Calculations on Ac₂NHTe (I4̄m2) with r2SCAN yield a number of 6d electrons per actinium atom in filled states of 1.7, a centre of gravity of the occupied Ac 6d states with respect to the top of the valence band of -2.54 eV, a number of 5f electrons per actinium atom in filled states of 0.4, a centre of gravity of the occupied Ac 5f states with respect to the top of the valence band of -2.30 eV, a number of 2p electrons per nitrogen atom in filled states of 3.8 and a centre of gravity of the occupied N 2p states with respect to the top of the valence band of -1.17 eV.
Calculations on TlGaI₄ (P2₁/c) with r²SCAN+rVV10 yield a number of 6s electrons per thallium atom in filled states of 2.0, a centre of gravity of the occupied Tl 6s states with respect to the top of the valence band of -3.77 eV, a number of 6p electrons per thallium atom in filled states of 0.9, a number of 4s electrons per gallium atom in filled states of 1.1, a centre of gravity of the occupied Ga 4s states with respect to the top of the valence band of -6.79 eV and a number of 4p electrons per gallium atom in filled states of 1.8.
Calculations on AgAuSn₂ (R3m) with r2SCAN yield a number of 4d electrons per silver atom in filled states of 9.8, an occupied Ag 4d band center relative to the Fermi level of -4.90 eV, a number of 5d electrons per gold atom in filled states of 9.6, an occupied Au 5d band center relative to the Fermi level of -5.18 eV, a number of 5s electrons per tin atom in filled states of 1.7 and an occupied Sn 5s band center relative to the Fermi level of -7.12 eV.
With r²SCAN+U, we obtain for Sr₂La₆Cu₃IrO₁₆ (C2/m) a number of 5d electrons per iridium atom in filled states of 6.7, a centre of gravity of the occupied Ir 5d states with respect to the top of the valence band of -3.48 eV, a number of 2p electrons per oxygen atom in filled states of 4.9 and a centre of gravity of the occupied O 2p states with respect to the top of the valence band of -3.11 eV.
Calculations on Ti₄Cu₂In₅ (P2/m) with r2SCAN yield a number of 5p electrons per indium atom in filled states of 2.3 and an occupied In 5p band center relative to the Fermi level of -3.22 eV.
Calculations on Ta₆Cr₅Al (Immm) with r2SCAN yield a number of 5d electrons per tantalum atom in filled states of 4.0, an occupied Ta 5d band center relative to the Fermi level of -2.14 eV, a number of 3d electrons per chromium atom in filled states of 5.2, an occupied Cr 3d band center relative to the Fermi level of -1.39 eV, a number of 3p electrons per aluminum atom in filled states of 2.4 and an occupied Al 3p band center relative to the Fermi level of -3.10 eV.
With r2SCAN, we obtain for Hf₄AlGe (I422) a number of 5d electrons per hafnium atom in filled states of 3.0, an occupied Hf 5d band center relative to the Fermi level of -1.36 eV, a number of 3p electrons per aluminum atom in filled states of 2.4, an occupied Al 3p band center relative to the Fermi level of -2.47 eV, a number of 4s electrons per germanium atom in filled states of 1.2 and an occupied Ge 4s band center relative to the Fermi level of -9.06 eV.
Calculations on FeIn₂TeO₈ (Cmmm) with r²SCAN+U yield a number of 5s electrons per tellurium atom in filled states of 0.7, an occupied Te 5s band center relative to the Fermi level of -9.54 eV, a number of 5p electrons per tellurium atom in filled states of 1.2, an occupied Te 5p band center relative to the Fermi level of -5.42 eV, a number of 2p electrons per oxygen atom in filled states of 4.9 and an occupied O 2p band center relative to the Fermi level of -2.42 eV.